tetragonal BAlP2 (P-4m2, #115), sheared by +3% between the [110] and [001] axes
functional: GGA-PBEsol
E_strain: 3.837 meV atom⁻¹
shear component of the stress tensor: 2.608 GPa

wurtzite AlP (P63mc), +2% uniaxial strain along [1-100]
functional: GGA-PBE
mean atomic volume: 21.1 Å³ per atom

monoclinic Mo3VS7Se (Cm, #8), sheared by +2.25% between the [001] and [010] axes
functional: PBE+D3(BJ)
E_strain: 2.189 meV atom⁻¹
shear component of the stress tensor: 1.810 GPa

trigonal W2MoCrN4 (P-3m1, #164), under uniaxial strain of -1% in the [0001] direction
functional: r²SCAN
remark: doubtful
lattice constant a: 2.841 angstrom
lattice constant c: 10.98 angstrom
density: 12.37 g/cm³
average nearest-neighbour interatomic distance: 2.122 angstrom
shortest bond length from N to its first coordination sphere: 2.086 angstrom
maximum distance from N to its first-shell neighbors: 2.224 angstrom

alpha-mercury(I) molybdate (C2/c, #15), under uniaxial strain of +2.4% in the [001] direction
functional: optB88-vdW
theoretical minimum direct energy gap: 1.713 eV

diantimony tritelluride, sheet
functional: GGA-PBEsol
electron affinity (EA): 4.26 eV

TaGe2 (P6222), +3% uniaxial strain along [0001]
functional: GGA-PBEsol
remark: doubtful
E_strain: 16.54 meV atom⁻¹

CrVO4-type PVO4, ferromagnetic configuration
functional: GGA-PBE
remark: doubtful
mean density of states in a window of roughly ±0.4 eV centred on EF: 0.380 states/eV per atom
near-EF spin polarization: 100 %